formula & symmetry & system & functional & theoretical largest E$_g$ near the Fermi energy [eV] & theoretical E$_{gap}$ (HOMO-LUMO) [eV] & total spin magnetic moment of the cell [μB] & largest on-site spin moment [μB] \\
\hline
LaO$_5$TiY & No. 1 & neutral Ti on the La site, 32-atom cell & RS-DDH & 3.193 & 2.251 & 1 & 0.703 \\